{"formula": "amorphous Si3N4, surface groups: 4.3 NH2/nm² + 4.3 NH/nm²", "case": "dichlorobis(cyclopentadienyl)hafnium adsorbed on a full inhibitor layer of acetic acid (bound by AcOH + NH2* → C2H3O2* + NH3; 4.3 per nm²), less one molecule per cell,, 1.16 nm² periodic slab, gas held at 10 Pa", "xc": "transition-state theory on rev-vdW-DF2//r²SCAN+rVV10", "remark": "not checked against measurements; one patch of a glass that a learned potential made; the slab has a lower form; with estimated vibrations", "log10 of the equilibrium fractional coverage by the intact molecule, ignoring reactions (250 °C)": -5.7}
{"formula": "Ti(N(CH3)2)Cp adsorbed on Si-terminated TiSi(210) (axes b < c < a)", "xc": "optB88-vdW//rev-vdW-DF2", "remark": "the same calculation in rev-vdW-DF2 missed its lab check", "formation energy (against Ti(s), CH4(g), NH3(g) and H2(g)) [eV]": 4.35}
{"formula": "gas-phase dissociative electron attachment e⁻ + Ga(OEt)3 → Ga(OEt)2 + OEt⁻", "xc": "r²SCAN-D4//ωB97X-D3(BJ)", "remark": "not checked against measurements", "thermochemical threshold energy at 0 K [eV]": 1.95}
{"formula": "Si22C22O33H66 model of organosilicate glass (SiCOH) with a methyl-to-silicon ratio of 1", "case": "reaction Si-O + H2O → Si-OH + H-O of one molecule with one Si-O bond, at one 1.62 Å bond picked for a low transition state, with the attacked Si bonded to 3 O and 1 C, and the leaving O to 2 Si at an angle of 152° to the bond, before the molecule comes", "xc": "r²SCAN+rVV10", "remark": "the glass is a bond-switching model", "Bader charge of the attacked Si [e]": 3.16, "Bader charge of the leaving O [e]": -1.65}
{"formula": "sinoite (disilicon dinitride oxide)", "case": "V_{Si}–V_{N}, charge 0, spin 1/2, about C1 symmetry, nucleus: Si with 2 O at 1.64 to 1.66 Å and 2 N at 1.76 to 1.80 Å, part of the defect, 3.3 Å from the atom with the most spin", "xc": "DD-PBE0 on HSE06 geometries", "remark": "the isotropic part lacks core polarization", "isotropic ²⁹Si hyperfine coupling a [MHz]": 0.21, "axial ²⁹Si hyperfine coupling b (A∥ = a + 2b) [MHz]": -0.37}
{"formula": "Mo(110)–amorphous Al2O3–Mo(110) junction with O added at an areal density of 6.2 nm⁻²", "case": "Al atom (bonded to 3 O at 1.76 to 1.81 Å and 1 N at 1.87 Å; bonded to the added N; 3.1 Å into the amorphous Al2O3 from the electrode's outer plane) at interstitial N (1.3 Å outside the electrode's outer plane) in a stack", "xc": "PBEsol ΔSCF on r²SCAN geometries", "remark": "atoms' shifts narrowly missed their lab check; one small model of the interface; the stack has a lower, rebuilt form; includes a wider rearrangement of the stack; the shift's zero is unsure by a few tenths of an eV; the frozen core made Al's shifts 12% off in test molecules", "core-level Al 2p binding-energy shift (relative to the mean line 3 to 5.5 Å from the metal in the amorphous Al2O3 without the defect) [eV]": -1.02, "initial-state part of the Al 2p shift (relative to the mean line 3 to 5.5 Å from the metal in the amorphous Al2O3 without the defect) [eV]": -0.59, "final-state (screening) part of the Al 2p shift (relative to the mean line 3 to 5.5 Å from the metal in the amorphous Al2O3 without the defect) [eV]": -0.43}
{"formula": "Si(001) 2×1 surface without co-adsorbates", "case": "reaction PH2* → PH* + H* (decomposition of an adsorbed fragment; the group's H moves to a surface Si atom that is two bonds from its site, and its P atom bonds to a surface Si atom that is two bonds from its site) at the two atoms of one dimer (Si-PH2 and Si-H), periodic surface cell, 2.36 nm²", "xc": "RPBE//r²SCAN+rVV10", "remark": "not checked against measurements; a bare dimer is flat rather than buckled in some state", "reaction energy (to the product, at the best site found) [eV]": -0.48}
{"formula": "SiH3(ads) → SiH2(ads) + H(ads) on NiSi(111) with mixed Ni/Si termination", "xc": "RPBE//rev-vdW-DF2", "activation barrier from the adsorbed reactant [eV]": 0.50}